First-principles data

| crystal | space group | case | theory | V/N [Å³ per atom] |
|---|---|---|---|---|
| titanium orthosilicate | P-6m2 | +0.5% axial strain in the [11-20] direction | GGA-PBE | 20.9 |
| Ag₂CuSn | Pmm2 | +1% axial strain in the [010] direction | GGA-PBE | 18.2 |
| ordered Sn₀.₂₅Ge₀.₇₅ | R3m | (0001) plane strained biaxially by +0.5% | GGA-PBEsol | 25.9 |
| Mg₂HgS₂Se | P3m1 | - | TPSS | 25.4 |